monoclinic HfZr3C4 (C2/m) (-1.5% biaxial strain parallel to (010)) was studied in SCAN, where its electronic density of states near the Fermi level (within about 0.2 eV) equals 0.129 states/eV per atom.